Formula & Space group & Case & Theory & Remark & Result \\
\hline
ThZn$_4$ & I4/mmm, no. 139 & - & DFT-PBEsol & - & DOS within ~0.2 eV of E$_F$ 0.538 states/eV per atom \\
Al6Ga4TiHf & I-42m & - & DFT-PBEsol & - & volume per atom 17.0 Å^3/atom \\
Ti$_3$Ir$_4$In & P4/mmm, no. 123 & cadmium substituting for indium, site fraction 1/4 & DFT-HSE06 & doubtful: it includes the strain energy of another functional's geometry & substitution energy 0.57 eV \\
SiP & R$\bar{3}$m, no. 166 & 2D sheet, 3-layer & vdW-DF2 & - & valence band maximum below the vacuum level 5.37 eV \\
TiAl$_2$ & Cmmm, no. 65 & ruthenium substituting for aluminum (site 1 of 3), with 12.5% ruthenium & r²SCAN+SOC & - & DOS within ~0.4 eV of E$_F$ 0.661 states/eV per atom \\
LaRhGa$_3$ & I4mm, no. 107 & (100) facet, t$_{film}$ = 6.4 Å & DFT-r2SCAN & - & average nearest-neighbour interatomic distance 2.621 Å; separation of the film's two opposite outermost atomic planes 4.593 Å; minimum distance between any two atoms 2.447 Å \\
TiNbPdZn & P4mm, no. 99 & (110) facet, t$_{film}$ = 4.0 Å & HISS+SOC & doubtful: it includes the strain energy of another functional's geometry & surface energy per unit area 1.87 J m-2 \\
Ga$_4$TeSe$_3$ & P6$_3$mc, no. 186 & - & SevenNet-l3i5+D3(BJ) (machine-learned potential) & - & formation energy per atom -0.48 eV/atom \\